Simulation summary

corundum (aluminum(III) oxide), V_O defect, net spin 1 μB at charge -1 and 0 μB at charge -2 | HSE06 + one-dimensional multiphonon theory (remark: one charge is never the lowest (negative U); such values missed their lab check badly, and real capture can be far faster) | electron capture cross-section σn at room temperature via direct multiphonon emission, defect charge q = -1 before capture: 5.9e-22 cm² | electron capture cross-section σn at 150 K via direct multiphonon emission, defect charge q = -1 before capture: 1e-23 cm² | electron capture cross-section σn at 450 K via direct multiphonon emission, defect charge q = -1 before capture: 6.2e-21 cm² | electron capture coefficient Cn at room temperature by direct multiphonon capture, initial charge state -1: 1.1e-14 cm³/s | Ea of the electron capture cross section around 300 K, defect initially in charge state -1: 0.16 eV
bare Ru(0001), reaction [C2H3O2]* + Ta(NMe2)5 → NMe2* + [C2H3O2]Ta(NMe2)4* (Ta(NMe2)5 = pentakis(dimethylamido)tantalum) at a full inhibitor layer of acetic acid (bound by AcOH → C2H3O2* + ½ H2; 7.6 per nm²), less one molecule per cell,, 1.57 nm² cell, gas at 10 Pa | transition-state theory on optB88-vdW//r2SCAN+rVV10 (remark: not checked against measurements; from a constrained structure, not a true saddle; with estimated vibrations) | log10[k(250 °C)/s⁻¹] for the adsorbed precursor state reacting: -25.2
monoclinic hafnium(IV) oxide, (H_i + H_i) complex, charge 0 | r2SCAN meta-GGA | Bader effective charge of an individual O atom at a distance of 4.7 Å from the defect center: -1.35 e | Bader effective charge of an individual O atom at a distance of 4.8 Å from the defect center: -1.35 e
clean (110) surface of tungsten, reaction HfCl4 → HfCl3* + Cl* at a full inhibitor layer of C6H6 (bound by C6H6 → C6H5* + ½ H2; 2.7 per nm²), 1.48 nm² cell, gas at 10 Pa | transition-state theory on optB88-vdW//r2SCAN+rVV10 (remark: not checked against measurements; from a constrained structure, not a true saddle; the product can fall back, so it assumes a further step that takes 1 s; the top may be a constrained point on the way into the layer; with estimated vibrations) | log10(r_net / s⁻¹) per site at 150 °C, competing reactions neglected: -9.5 | log10(r_net / s⁻¹) per site at 250 °C, competing reactions neglected: -10.4 | log10(r_net / s⁻¹) per site at 350 °C, competing reactions neglected: -10.9
Cu(111) with a terrace Br coverage of 1.1 nm⁻², etch step *CuBr + *Br → CuBr2(g) (the Cu is an adatom, and takes Br from the terrace), 0.88 nm² cell | transition-state theory on r2SCAN+rVV10 (remark: not checked against measurements; a higher saddle may lie on the way; the products lie above the transition state) | log10 of the first-order rate constant k (s⁻¹) for crossing the barrier at 25 °C: 10.6 | log10 of the first-order rate constant k (s⁻¹) for crossing the barrier at 250 °C: 11.4 | log10 of the first-order rate constant k (s⁻¹) for crossing the barrier at 600 °C: 11.8
gaseous ZnMe(SMe), name: (methanethiolato)(methyl)zinc | ωB97X-D3(BJ) | Hirshfeld charge of the zinc atom: 0.48 e | Hirshfeld fragment charge of the CH3 ligand: -0.21 e | Hirshfeld charge on the methanethiolato ligand: -0.26 e
a-Al2O3/a-SiO2 stack, O atom (bonded to 2 Si at 1.77 to 1.79 Å and 1 Al at 1.91 Å; 4.6 Å from the defect's centre; 0.4 Å into the amorphous Al2O3 from the interface) at an O vacancy (charge +2; 0.6 Å into the amorphous Al2O3 from the interface) in a stack | HSE06 hybrid DFT (remark: one small model of the interface) | IAO partial charge on O in the ground state: -0.85 e
SiH3(NiPr2) adsorption complex on hydroxylated wz-ZnO(10-10) (3.0 terminal OH/nm², 3.0 bridging OH/nm², 3.0 H2O/nm²), coverage 0.75 per nm², intact | rev-vdW-DF2//r2SCAN+rVV10 (remark: not checked against measurements; at best metastable, as a reacted form is lower in r2SCAN+rVV10) | E_ads (negative for stable adsorption): -0.56 eV
gas-phase reaction PtMe2(cod) + NH3 → PtMe(NH2)(cod) + CH4, cod: 1,5-cyclooctadiene | transition-state theory on ωB97M-V//PBE0-D3(BJ) (remark: not checked against measurements; the barrier from the reactants' complex may be much higher) | log10 of the pseudo-first-order rate constant in s⁻¹ at 100 Pa of co-reactant and 200 °C: -15.8 | log10 of the pseudo-first-order rate constant in s⁻¹ at 100 Pa of co-reactant and 300 °C: -12.6 | log10 of the pseudo-first-order rate constant in s⁻¹ at 100 Pa of co-reactant and 400 °C: -10.4
pristine molybdenum (110) substrate, surface Mo atom (bonded to 10 Mo, and to Al of the adsorbate; 0.1 Å below the adsorbate-free surface's top heavy atom) beside intact adsorbed AlMe2(OiPr), coverage 0.89 per nm² | r2SCAN ΔSCF on r2SCAN+rVV10 geometries (remark: its lab check passed, but had no case like this; at best metastable, as a reacted form is lower) | Mo 3d5/2 core-level binding energy relative to EF (calibrated against one experimental peak): 227.43 eV | Mo 3d5/2 core-level shift with respect to the substrate line: -0.47 eV | initial-state contribution to the Mo 3d5/2 core-level shift relative to the substrate peak: -0.42 eV | core-hole screening contribution to the Mo 3d5/2 BE shift relative to the substrate signal: -0.05 eV
wurtzite AlN with Li on 2.08% of the cation sites and Hf on 4.17% of the cation sites, stress-free, one quasi-random Al45Hf2LiN48 cell | DFT (PBEsol) (remark: the same calculation in r2SCAN+rVV10 missed its lab check) | electromechanical coupling factor kt²: 10.1 %
TiAl (space group P4/mmm), free-standing 0.23 nm thick (111) film, indices of the four-atom cell, 1 atomic layer, 300 K, current along [11-2] | PBEsol on rescaled r2SCAN geometries (remark: not checked against measurements) | ballistic electrical conductance per unit transverse length: 2.57 G₀/nm | ballistic conductance per unit cross-sectional area: 0.865 ×10¹⁵ S/m² | ballistic G/A as a fraction of the bulk value: 1.03 | electrical conductivity normalized to the bulk value for the same constant relaxation time: 1.12 | majority-spin fraction of the ballistic conductance: 61 %
an adlayer of atomic Br on Si-terminated Mo3Si(110), 1.35 nm² cell | rev-vdW-DF2 | work function of the adsorbate-covered surface at 5.9 per nm²: 5.07 eV | average Bader charge per adsorbate at a coverage of 5.9 nm⁻²: -0.51 e | work function of the adsorbate-covered surface at 7.4 per nm²: 5.41 eV | average Bader charge per adsorbate at a coverage of 7.4 nm⁻²: -0.51 e | work function of the adsorbate-covered surface at 8.9 per nm²: 5.50 eV | average Bader charge per adsorbate at a coverage of 8.9 nm⁻²: -0.49 e
[AsO2(OH)]²⁻ in aqueous solution, trigonal pyramidal, singlet | B3LYP-D4/C-PCM with no outer waters | As–O(oxido) bond length: 1.741 Å | As–O(hydroxo) bond length: 1.961 Å
oxygen vacancy in amorphous gallium–zinc oxide (Ga:Zn atomic ratio 2:1), 168-atom sample no. 7 | DD-PBE0 (remark: a learned potential made the glass; not checked against measurements; corrected for the glass's own relaxation) | activation energy for long-range migration out of the deepest trap site, charge +2: 1.93 eV
Ru in place of one N atom 2.1 Å below the TiN(100) surface, Ru relaxes off the site | rev-vdW-DF2 | height h of Ru above the top atoms of the bare surface: -1.14 Å | Ru displacement from the ideal lattice site: 1.06 Å | Ru–Ti nearest-neighbour distance: 2.19 Å | Ru–N nearest-neighbour distance: 2.26 Å | partial charge on Ru from Bader analysis: -0.86 e | largest atomic displacement in the host lattice: 1.16 Å
EtCpH adsorbed on Si-terminated IrSi(011) (axes b < a < c), EtCpH: 1-ethylcyclopentadiene | r2SCAN+rVV10//rev-vdW-DF2 (remark: the same calculation in rev-vdW-DF2 missed its lab check) | adsorption energy (negative values indicate binding): -2.37 eV | E_form using CH4 gas and H2 gas as references: 5.65 eV
HNMe2 adsorbed on fluorinated rutile SnO2(110), with 4.7 terminal F and 4.7 bridging F per nm², coverage 0.78 per nm², intact | r2SCAN+rVV10 (remark: the gap nearly closes, so it's sensitive to the cell and method) | minimum H-bond length, adsorbate N-H···F (H···acceptor distance): 2.02 Å | largest C-N bond length change upon adsorption: -0.026 Å | largest N-H bond length change upon adsorption: 0.010 Å
MFM capacitor at 0 V (ferroelectric: tetragonal P4mm PbTiO3 (001), both electrodes: V (001)), 16 cation planes thick, ending in TiO2 below and PbO above, bcc V strained to fit the film, abrupt single-domain model | r2SCAN+rVV10 (remark: not checked against measurements; the electrode is strained by up to 7.9%; carriers spilled into the film in r2SCAN+rVV10, so barriers and fields reflect a pinned band edge, not the interface) | top-electrode bias that makes the up and down polarization states degenerate, to first order: 0.02 V
gaseous Rh(CO)(PH3), name: carbonyl(phosphine)rhodium | ωB97X-D3(BJ) | Hirshfeld charge of the rhodium atom: -0.04 e | net Hirshfeld charge on coordinated CO: -0.10 e | phosphine Hirshfeld charge: 0.13 e | net Hirshfeld spin population at the Rh site: 1.02 | sum of Hirshfeld spin populations on C and O of the carbonyl ligand: -0.02 | Hirshfeld spin population on the PH₃ ligand: 0.00
H-saturated 4H-SiC(11-20), reaction SiHCl(g) + H* → SiH2Cl* (insertion in a surface bond) at a surface Si atom, 1.07 nm² cell | rev-vdW-DF2//r2SCAN+rVV10 (remark: not checked against measurements) | adsorption energy prior to reaction, negative for binding: -0.73 eV | reaction energy relative to the separated reactants: -1.90 eV
chlorinated (110) face of rutile-phase TiO2 carrying 2.6 terminally bound and 2.6 bridge-bonded chlorine atoms per nm², etch step *TiCl2 + *O + HF(g) + HF(g) → *TiCl2-F + *O-H + HF(g) (HF splitting its H-F bond over TiCl2 and O, with a second HF as the proton's relay), at a site where one Ti atom starts bonded to O at 1.83, O at 1.84, O at 1.96, O at 2.01, Cl at 2.47, Cl at 2.50 Å, 1.15 nm² cell | rev-vdW-DF2//r2SCAN+rVV10 (remark: not checked against measurements; a barrierless path may exist; a higher saddle may lie on the way; includes the strain of a crowded layer; other bonds change too; sensitive to the slab's thickness; the barrier may be largely the molecule's release from another site; the product isn't quite the equation's; the saddle covers only a later part of the step; the saddle covers only part of the step) | Ea,rev (from the adsorbed products): 1.24 eV
a-InZnO (In:Zn = 1:5), O atom (bonded to 4 Zn; 2.98 Å from the defect) at an O vacancy holding one H (charge -1; as H on metal; the missing O was bonded to 4 Zn; nearest metals Zn at 1.8 Å, Zn at 1.9 Å, Zn at 2.1 Å, Zn at 2.7 Å and Zn at 3.1 Å) | LAK on r2SCAN geometries (remark: such values missed their lab check; a learned potential made the glass; it may ionize in a larger cell; metals trap two of the electrons, and in HSE06 such forms are almost never as stable as charge +1) | ¹⁷O quadrupole coupling constant (C_Q): -2.03 MHz
unsupported (101) nanosheet comprising 6 cationic layers of orthorhombic Pca21-ZrO2, polar axis c, with 1 × (OH⁻ added on the positive face and H⁺ added on the negative face) per 37 Å² cell | r2SCAN+rVV10 (remark: the same calculation in HSE06 missed its lab check; sensitive to the arrangement of H; the k-mesh can miss a band edge) | ionization energy from the bulk VBM at the positive polar surface: 6.26 eV | ionization energy (IE) from the bulk VBM at the face with negative polarization charge: 6.27 eV
TS of SiCl(CH3)3 + Si(NH2)4 → Si(CH3)3(NHSi(NH2)3) + HCl (gas phase), singlet path, step 2 of 2; second reactant: a molecular model of an amino group; surface modeled: silicon nitride | ωB97X-D3(BJ) | H-Cl internuclear distance for the bond formed in going from reactants to products: 1.45 Å | bond order (Mayer) of the H–Cl bond formed on going from reactants to products: 0.69
near-interface Ga dangling bond backed by three N, Si3N4 on the polar faces of GaN, 0.6 Å into the GaN from interface 1, the Ga face, (0001), of GaN against Si3N4, total charge +1, reaction: Ga-H + H on an anion → bare Ga + H2 | HISS + transition-state theory with a kT/h prefactor (remark: one path at one site in one model; not checked against measurements) | log10 of the ZPE-corrected forward rate constant in s⁻¹ at 125 °C: -3.9 | log10 of the ZPE-corrected forward rate constant in s⁻¹ at 400 °C: 3.2 | log10 of the backward rate constant in s⁻¹, including ZPE correction, at 125 °C: 7.4 | log10 of the backward rate constant in s⁻¹, including ZPE correction, at 400 °C: 9.9
the gas-phase ion-pair formation e⁻ + SiMe2(OEt) → SiMe2⁻ + OEt⁺ (rearranged) + e⁻ | PBE0-D3(BJ)//ωB97X-D3(BJ) (remark: not checked against measurements) | thermochemical onset at 0 K: 9.58 eV
Ir(111) surface with a 1/4 ML (2×2) oxygen overlayer in fcc hollow sites, surface Ir atom (bonded to 9 Ir, and to C of the adsorbate; 1.1 Å below the adsorbate-free surface's top heavy atom) beside reacted CH2 (split into CH (on Ir and O) and H (on Ir)), coverage 0.98 per nm² | r2SCAN on r2SCAN+rVV10 geometries (remark: other products may be lower) | net Bader charge of the iridium atom in the ground state: 0.07 e | Bader charge of Ir with the core hole (hole charge included): -0.10 e
lanthanum-doped Al0.67Sc0.33N, hexagonal BN-like polymorph with planarity enforced, 16.7% cation-site doping, clamped to the wurtzite phase's (0001) plane at -2% biaxial strain, one quasi-random Al24Sc16La8N48 cell | r2SCAN+rVV10 | mean Bader charge on Al atoms: 2.48 e | mean Bader charge on Sc atoms: 1.86 e | mean Bader charge on La atoms: 1.76 e | mean Bader charge on N atoms: -2.15 e
gas-phase reaction SnMe(NMe2)3 + HF → SnF(NMe2)3 + CH4 | PBE0-D3(BJ) (remark: not checked against measurements; the barrier from the reactants' complex may be much higher) | apparent enthalpy barrier of the single step at 298 K, relative to infinitely separated reactants: 80.4 kJ mol⁻¹ | ΔS_act at 298 K, 1 bar (one step, reactants at infinite separation): -156 J/(mol K)
the reaction HCHO* → HCO* + H* on Ni/Si-terminated NiSi(111) | harmonic transition-state theory on RPBE//rev-vdW-DF2 | 200 °C forward rate constant, log10(k/s⁻¹): 3.5 | 300 °C forward rate constant, log10(k/s⁻¹): 5.1 | 400 °C forward rate constant, log10(k/s⁻¹): 6.3 | log10(k_rev/s⁻¹) at 300 °C, per site at unit coverages: 4.4 | log10 of the reactive sticking coefficient at 300 °C: 0.0
CH2C(CH2)CCH* ⟶ CH2C(CH)CCH* + H* dissociation on the mixed Ru/Si-terminated (110) facet of RuSi (CsCl type) | rev-vdW-DF2 | TS C···H distance (bond cleavage): 1.71 Å | magnitude of the imaginary frequency at the transition state in the rigid-slab approximation: 692 1/cm | Bader charge on the adsorbate in the transition state (net): -1.73 e | zero-point vibrational energy correction to the forward reaction barrier: -0.15 eV